Calculated properties

formula  case  theory  remark  unrelaxed removal energy of neutral H (all atoms fixed) [eV]
hydroxylated monoclinic HfO2(-111), with 2.3 terminal OH, 2.3 bridging OH and 2.3 H2O per nm²  recoil ejection of H from the surface, outermost H atom with 1 H-O bond to the surface, recoil along the outward surface normal, 1.31 nm² cell, 0 K  RPBE on r²SCAN geometries  not checked against measurements  4.88